## AgCa2Sr (Pnma)
DFT (r2SCAN) results
average volume per atom: 37 Å^3/atom

## Nb3Ta2Ti (C2/m)
DFT (r2SCAN) results
average volume per atom: 18 Å^3/atom